Simulation summary

A neutral copper vacancy (site 1 of 2) in Cu3AlTe4 (space group #121) (32-atom cell, chemical potentials of the pure elements) was studied in DFT-PBEsol, where its E_f equals 0.8 eV.
Within PET-OMat-S (machine-learned potential), a neutral gallium vacancy in BaZnGa (space group #187) (24-atom cell, chemical potentials of the pure elements) is found to have an E_f of 0.9 eV.
A neutral boron vacancy in LiYB4H16 (space group #111) (44-atom cell, chemical potentials of the pure elements) was studied in rev-vdW-DF2, where its E_f equals 2.7 eV.
A neutral chlorine self-interstitial in CsCaMnCl6 (space group #5) (27-atom cell, chemical potentials of the pure elements) was studied in MACE-MPA-0 (machine-learned potential), where its E_f equals -0.4 eV.
Neutral antisite zirconium on the niobium sublattice in Zr2Nb (space group #129) (supercell of 24 atoms, under niobium-rich conditions) was studied in DFT-r2SCAN, where its E_f equals 0.2 eV.
A neutral tantalum vacancy (site 1 of 3) in Ta5Mo4Fe (space group #123) (40-atom cell, chemical potentials of the pure elements) was studied in SOGGA11 (remark: doubtful: it includes the strain energy of another functional's geometry), where its E_f equals 4.1 eV.
A neutral H interstitial in Sr2CuSi (space group R3m) (28-atom cell, from the pure elements) was studied in DFT-HSE06 (remark: doubtful: it includes the strain energy of another functional's geometry), where its E_f equals -0.4 eV.
Within DFT-PBEsol, a neutral cadmium vacancy in MgCdSTe (space group #25) (32-atom cell, chemical potentials of the pure elements) is found to have an E_f of 2.7 eV.
Within DFT-r2SCAN, a neutral Al-on-Ga antisite (site 1 of 2) in Ga3AlN4 (space group I-42m) (32-atom cell, from the pure elements) is found to have an E_f of -2.0 eV.
A neutral sodium self-interstitial in NaCuClI (space group #156) (36-atom cell, chemical potentials of the pure elements) was studied in DFT-HSE06 (remark: doubtful: it includes the strain energy of another functional's geometry), where its E_f equals 1.1 eV.
Within PET-OMat-S (machine-learned potential), neutral lithium in an interstitial position in Sr2MgS3 (space group #164) (24-atom cell, chemical potentials of the pure elements) is found to have an E_f of 1.2 eV.
A neutral fluorine vacancy in NaMgCuF6 (space group #149) (27-atom cell, chemical potentials of the pure elements) was studied in DFT-PBEsol, where its E_f equals 2.1 eV.
A neutral Ti vacancy in TiFe4In (space group F-43m) (24-atom cell, from the pure elements) was studied in DFT-PBEsol (remark: doubtful), where its E_f equals 3.8 eV.
Within r2SCAN+SOC, a neutral Y vacancy (next to 2 Pt and 14 Zn) in Y3Pt2Zn9 (space group C2/m) (28-atom cell, from the pure elements) is found to have an E_f of 3.5 eV.
Neutral lithium in an interstitial position in ScCr2AlO6 (space group #146) (40-atom cell, chemical potentials of the pure elements) was studied in DFT-HSE06 (remark: doubtful: it includes the strain energy of another functional's geometry), where its E_f equals 0.6 eV.
A neutral arsenic vacancy (site 1 of 4) in BeAs2 (space group #14) (supercell of 48 atoms, under arsenic-rich conditions) was studied in SCAN+rVV10 (remark: doubtful: it includes the strain energy of another functional's geometry), where its E_f equals 3.0 eV.
Within MACE-MPA-0 (machine-learned potential), a neutral Ta-on-Nb antisite (site 2 of 5) in TaNb14Sn (space group P4/mmm) (32-atom cell, from the pure elements) is found to have an E_f of 0.1 eV.
Within DFT-r2SCAN, a neutral platinum vacancy (next to 10 Cu and 2 Pt) in Pt3Cu5 (space group #65) (supercell of 32 atoms, under platinum-rich conditions) is found to have an E_f of 1.6 eV.
Within DFT-PBEsol, a neutral cobalt vacancy in YTaCo4B4 (space group #123) (40-atom cell, chemical potentials of the pure elements) is found to have an E_f of 3.1 eV.
A neutral nitrogen vacancy (next to 3 Sc and 3 Ti) in Sc3Ti5N8 (space group #166) (32-atom cell, chemical potentials of the pure elements) was studied in PET-OMat-S (machine-learned potential), where its E_f equals 3.5 eV.
Within DFT-HSE06, neutral hydrogen in an interstitial position in Zr2PtGa2 (space group #127) (30-atom cell, chemical potentials of the pure elements) (remark: doubtful: it includes the strain energy of another functional's geometry) is found to have an E_f of -0.4 eV.
Within DFT (LDA), a neutral nitrogen vacancy (site 3 of 4) in V3W3N4 (space group #99) (40-atom cell, chemical potentials of the pure elements) (remark: doubtful: it includes the strain energy of another functional's geometry) is found to have an E_f of 1.2 eV.
Within DFT-r2SCAN, a neutral nitrogen self-interstitial in Hf3Zr3Ti2N8 (space group #8) (48-atom cell, chemical potentials of the pure elements) is found to have an E_f of 2.8 eV.
Within DFT-r2SCAN, a neutral sulfur vacancy (site 2 of 2) in Sc8CS4 (space group #166) (26-atom cell, chemical potentials of the pure elements) is found to have an E_f of 5.0 eV.